Simulation summary

Calculations on a single Co adatom on one layer of pseudomorphic Ru on Ir(111) with r2SCAN+rVV10 (remark: not checked against measurements; the program warned about an electronic state; the added element's arrangement is assumed) yield a minimum activation energy for surface diffusion by hopping of 0.257 eV. With r2SCAN+rVV10, we obtain for a single Re adatom on Si(111), with one F on each top Si atom (remark: this method missed its lab check on barriers; the adatom is metastable, as it's lower once it enters or rearranges the surface; it may sink or react before it hops; an idealized termination) a minimum activation energy for surface diffusion by hopping of 2.013 eV. Calculations on an isolated Ag adatom on Ru(10-10) with RPBE (remark: the same calculation in r2SCAN+rVV10 missed its lab check on barriers; the program warned about an electronic state; the slab's magnetism may be an artefact) yield a minimum activation energy for surface diffusion by hopping of 0.125 eV and a hopping diffusion barrier along the second easiest direction of 0.447 eV. Calculations on a single Sb adatom on bare tetragonal W2N(001), of the β-Mo2N type with RPBE (remark: the same calculation in r2SCAN+rVV10 missed its lab check on barriers; the surface is metastable, as it has a lower form) yield a minimum activation energy for surface diffusion by hopping of 1.672 eV. With RPBE, we obtain for an isolated Sn adatom on Ti(0001) (remark: the same calculation in r2SCAN+rVV10 missed its lab check on barriers) a minimum activation energy for surface diffusion by hopping of 0.032 eV. With DFT-PBEsol, we obtain for a single Sn adatom on Cu(100) (remark: the same calculation in r2SCAN+rVV10 missed its lab check on barriers) a minimum activation energy for surface diffusion by hopping of 0.495 eV and an adatom–substrate atom exchange barrier of 0.858 eV.